Al1 As1 In1 P1 (Pmm2), ε_biax = -2% in the (001) plane | DFT-PBEsol | average electron effective mass: 0.30 m₀
ilmenite-type ZnTiO3 (R-3) | WC (remark: doubtful) | average electron effective mass: 3.16 m₀
Ga3 In1 O6 (Cm), at 6 GPa | PBE+D3(BJ) | average electron effective mass: 0.22 m₀
Br1 Cl4 Li5 (I4/mmm) | DFT-PBEsol | average electron effective mass: 0.44 m₀